Calculated properties

Mo((CH3)3CN)2(N(CH3)2)2 adsorbed on Mo(110) precovered with 1.1 (CH3)3CN per nm², 1.75 nm² of surface per periodic cell
functional: RPBE//rev-vdW-DF2
remark: the same calculation in rev-vdW-DF2 missed its lab check on clean surfaces; an adsorbed state may be short-lived
energy of adsorption (negative = exothermic): 0.57 eV
weakening of adsorption relative to the clean surface (positive if weaker): 1.01 eV

an adlayer of OH on N/Ti-terminated TiN(100), 1.07 nm² cell
functional: rev-vdW-DF2
surface work function at 0.9 adsorbates/nm²: 3.42 eV
mean Bader charge per adsorbate at 0.9 per nm²: -0.60 e
surface work function at 3.7 adsorbates/nm²: 4.47 eV
mean Bader charge per adsorbate at 3.7 per nm²: -0.55 e
surface work function at 5.6 adsorbates/nm²: 4.80 eV
mean Bader charge per adsorbate at 5.6 per nm²: -0.54 e

α-cristobalite SiO2(101) with 4.9 single silanols per nm², etch step (*O)2HfF2 + HF(g) + H2O(g) → (*O)HfF3 + *OH + H2O(g) (HF breaking the Hf-O back bond, with H2O as the proton's relay; once the site has reacted with 1 HF; Hf in place of the reacting Si atom; the site also has a dative bond to *OH), 1.63 nm² cell
functional: r2SCAN+rVV10
calculated band gap of the thin slab before the reaction step, including surface states: 6.49 eV
calculated thin-slab E_gap incl. surface states after reaction and desorption of any volatile product: 6.27 eV

β-Si3N4(0001) slab covered with 6.0 F/nm² and 6.0 NH/nm², etch step (*N)2(*NH)SiF + CH3F(g) → (*N)2SiF2 + *NH(CH3) (CH3F breaking the Si-N back bond (to *NH)), computational cell spanning 1.50 nm² in the surface plane
functional: rev-vdW-DF2//r2SCAN+rVV10
remark: r2SCAN+rVV10 missed its lab check on barriers; a lower path may exist
E_act (adsorbed reactants → TS): 3.53 eV
saddle-point energy relative to the separated-reactant asymptote: 3.19 eV
activation barrier in the backward direction from an intermediate: 2.05 eV
overall forward barrier (maximum energy rise between any two states in reaction order): 3.53 eV

amorphous In-Ga-O with In:Ga = 1:5, O atom (bonded to 2 Ga; to 3 Ga without the defect; 2.01 Å from the defect) at an O vacancy (charge +2; the missing O was bonded to 4 Ga; nearest metals Ga at 2.2 Å, Ga at 2.2 Å, Ga at 2.5 Å, Ga at 2.7 Å and Ga at 3.5 Å)
functional: LAK on r2SCAN geometries
remark: such values missed their lab check; a learned potential made the glass
¹⁷O C_Q: 5.29 MHz

gas-phase reaction Hf(CH3O)3Cp + C6H5OH → Hf(OC6H5)(CH3O)2Cp + CH3OH, second reactant: a molecular model of a phenolic hydroxyl; surface modeled: an oxidised carbon mask, or a resist
functional: r2SCAN-D4//ωB97X-D3(BJ)
remark: not checked against measurements; the saddle lies below the separated products
298 K activation enthalpy for the singlet channel measured from the separated-reactant asymptote: -26.9 kJ mol⁻¹

C6H6(a) + O(a) → cyclo[CCHCHCHCHCH](a) + OH(a) step on the Ru(0001) slab
functional: RPBE//rev-vdW-DF2
activation energy relative to the separately adsorbed reactants: 1.84 eV

gas-phase reaction TaH3 → TaH2 + H
functional: a collision-limit estimate on PBE0-D3(BJ)
remark: not checked against measurements; spin-orbit coupling is treated only roughly
upper limit of log10 k∞ (k∞ in s⁻¹) at 200 °C: -16.7
upper limit of log10 k∞ (k∞ in s⁻¹) at 300 °C: -10.9
upper limit of log10 k∞ (k∞ in s⁻¹) at 400 °C: -6.9

corundum (Al2O3), sodium-on-aluminum substitution, -2 charge state, 1 × 10²⁰ defects per cm³, excluding phonon scattering by free carriers
functional: r2SCAN + T-matrix and Boltzmann transport
remark: this method missed its lab check on dopants that give free carriers; the defect's scattering is probably a little low
κ_lat perpendicular to c at 300 K: 33.6 W m⁻¹ K⁻¹
lattice thermal conductivity along the c axis at 300 K: 34.7 W m⁻¹ K⁻¹

4H-SiC (P63mc, hexagonal), fluorine-on-carbon substitution next to a vacant carbon site, polytype 4H, total charge Q = +1, local symmetry Cs
functional: HSE06 at r2SCAN's lattice
F-Si bond distance at the defect site: 1.632 Å

wurtzite AlN (P63mc, hexagonal), calcium-on-aluminum substitution, defect charge -1, conc. 1E20 cm-3, w/o free-carrier scattering, directional avg.
functional: HSE06 (partly with r2SCAN force constants) + T-matrix and Boltzmann transport
remark: the same calculation in r2SCAN missed its lab check on dopants that give free carriers; the defect's scattering is probably a little low
κ_lat at 300 K with the defect modeled as a pure force-constant perturbation: 176 W m⁻¹ K⁻¹

cyclic CH2CH2CHCHCH adsorbed on the Si-terminated TiSi(210) surface (lattice parameters b < c < a)
functional: RPBE//rev-vdW-DF2
remark: the same calculation in rev-vdW-DF2 missed its lab check
formation energy relative to CH4(g) and H2(g): 6.22 eV

process H2O + GeH(OH)3 → H2 + Ge(OH)4 in the aqueous phase, 1 mol dm⁻³ in pure water, undissociated forms, no explicit solvent
functional: ωB97M-V/C-PCM//B3LYP-D4
remark: checked against only a few measurements
reaction free energy at 25 °C: -23.0 kJ mol⁻¹

CoSi2 (cobalt silicide) (Fm-3m, cubic), unsupported 0.51-nm-thick nanosheet with (111) faces, made, 5-layer slab, Si-terminated on both sides, outermost Si–Si interlayer spacing 1.53 Å before relaxation
functional: RPBE on rescaled r2SCAN geometries
remark: not checked against measurements
formation energy per atom relative to the bulk compound at 0 K (chemical potential of excess atoms taken from silicon in the diamond structure): 0.503 eV per atom
0 K surface excess energy per nominal area with a diamond-cubic silicon reservoir for off-stoichiometric atoms: 1.60 J m-2

amorphous phase of Al2Y, melt-and-quench method
functional: r2SCAN on PBEsol geometries
remark: a learned potential made the glass
electronic DOS N(ε_F) per atom: 0.52 states/(eV atom)
energy above the Fd-3m crystal: 0.258 eV/atom

adsorbate-free Si(100) with buckled Si-Si dimers in a p(2×2) arrangement, Mo atom (bonded to 6 C) of intact adsorbed Mo(CO)6, surface concentration Γ = 0.85 nm⁻²
functional: PBEsol ΔSCF on r2SCAN+rVV10 geometries
remark: not checked against measurements; at best metastable, as a reacted form is lower; less sure for a transition metal in a compound
core-level Mo 3d5/2 binding-energy shift (relative to Mo bonded to 6 C in gaseous hexacarbonylmolybdenum): -1.46 eV